Compound & System & Theory & Remark & Result \\
\hline
amorphous oxide with a metal composition of In:Ga:Zn = 3:1:1 & O atom (bonded to 3 In and 1 Ga; 3.35 Å from the defect) at interstitial H (charge +1; as a hydroxyl; nearest metals In at 2.5 Å, In at 2.8 Å, In at 2.9 Å, In at 3.1 Å and In at 3.1 Å) & HSE06 on r²SCAN geometries & such values missed their lab check; a learned potential made the glass & electric quadrupole coupling constant C_Q of the O-17 nucleus 3.09 MHz \\
amorphous In-Ga-Zn oxide (In:Ga:Zn = 1:1:4) & O atom (bonded to 1 In and 3 Zn; 3.86 Å from the defect) at interstitial H (charge -1; as H on metal; nearest metals Zn at 1.7 Å, Zn at 1.8 Å, Zn at 2.4 Å, Zn at 2.6 Å and Zn at 2.6 Å) & HSE06 on r²SCAN geometries & such values missed their lab check; a learned potential made the glass; usually not the lowest form at this charge & electric quadrupole coupling constant C_Q of the O-17 nucleus -3.43 MHz \\
amorphous InGaZnO4 of low density (5.53 g/cm³) & O atom (bonded to 1 In, 1 Ga and 1 Zn; to 1 In, 1 Ga and 2 Zn without the defect; 2.85 Å from the defect) at an O vacancy holding one H (charge -1; as H on metal; the missing O was bonded to 1 In and 2 Zn; nearest metals Zn at 1.2 Å, In at 1.9 Å, Zn at 2.1 Å, Ga at 3.1 Å and Zn at 3.7 Å) & r²SCAN & such values missed their lab check; a learned potential made the glass; metals trap two of the electrons, and in HSE06 such forms are almost never as stable as charge +1; includes a lasting rearrangement of the glass & electric quadrupole coupling constant C_Q of the O-17 nucleus 3.88 MHz; EFG tensor asymmetry 0.86 \\
amorphous oxide with a metal composition of In:Ga:Zn = 4:1:1 & O atom (bonded to 2 In and 1 Zn at 1.89 to 2.14 Å), defect-free, melt-quenched sample 4 & LAK on r²SCAN geometries & such values missed their lab check; a learned potential made the glass & electric quadrupole coupling constant C_Q of the O-17 nucleus 3.74 MHz \\